| Crystal | Space group | Method | Calculated bandgap [eV] |
|---|---|---|---|
| WVN2 | No. 187 | r²SCAN+rVV10 | 0.00 |